Q: What does r²SCAN give for Ti2WC3 (C2/m)?
A: The energy of formation is -0.70 eV per atom.

Task: estimate the r²SCAN result for the (2-11) surface of Y2AgBiAl2Ti2O12 (P1).
Answer: surface energy 1.30 J/m²

Task: estimate the Boltzmann equation in r2SCAN result for Al4SiO8 (C2/m) (temperature: 300).
Answer: mean lattice thermal conductivity in r2SCAN at 300 K 27.7 W/(m K), lattice thermal conductivity in its worst direction at 300 K by the Boltzmann equation in r2SCAN 17.12 W/(m K), ratio of the best direction's lattice thermal conductivity to the worst's at 300 K by the Boltzmann equation in r2SCAN 2.42, mean width of the phonons, as a share of their frequency, at 300 K by the Boltzmann equation in r2SCAN 1.02 % and share of the lattice thermal conductivity that is tunnelling between modes at 300 K by the Boltzmann equation in r2SCAN 2.00 %

Task: estimate the HSE result for CaMg$_2$H$_6$ (No. 162).
Answer: theoretical least direct gap 4.60 eV, density 1.47 g/cm³ and energy above competing phases 22 meV/atom

Task: estimate the r2SCAN with the gap of HSE06, with independent particles result for Be5CN2 (I-4m2).
Answer: highest principal long-wave refractive index 2.20 and energy of the single oscillator that stands for its dispersion 10.3 eV

Q: What does r2SCAN+rVV10 give for HgPtTe2Cl2 (P-3m1)?
A: The density is 7.57 g/cm³ and the cohesive energy is 3.02 eV/atom.

Task: estimate the r²SCAN result for the (112) facet of MgCdZnAs$_2$ (No. 142).
Answer: surface energy 0.42 J/m²

Task: estimate the r²SCAN result for Ba8In8O19 (Cm).
Answer: volume 17.4 Å³ per atom